Calculations on a free-standing (001) slab of polar orthorhombic (Pca21) Hf₀.₅Zr₀.₅O₂ with 2 cation layers (c as the polar axis, Hf layers alternating with Zr layers, 26 Å² surface cell with 1 H⁺ bound to the negative side and 1 OH⁻ to the positive side) with r2SCAN+rVV10 (remark: not checked against measurements; it may have no barrier to the lower form; sensitive to the arrangement of H; only metastable) yield a vacuum level difference between the polar faces (positive minus negative) of 0.38 eV.

With r2SCAN on r2SCAN+rVV10 geometries, we obtain for a free-standing (001) slab of polar orthorhombic (Pca21) HfO₂ with 6 cation layers (polar axis c, positive face has 1 O swapped out for N and negative face gains an equal number of H⁺ per 26 Å² cell) (remark: not checked against measurements; sensitive to the arrangement of H) a vacuum level difference between the polar faces (positive minus negative) of 0.55 eV.

With r2SCAN+rVV10, we obtain for a free-standing (111) slab of polar orthorhombic (Pca21) ZrO₂ with 5 cation layers (P ∥ c, 2 × (O → NH) per face, 46 Å² cell) (remark: not checked against measurements; sensitive to the arrangement of H) a vacuum level difference between the polar faces (positive minus negative) of -1.41 eV and an IP − IP_bare (each from the bulk valence band edge and averaged over both faces) of -1.26 eV.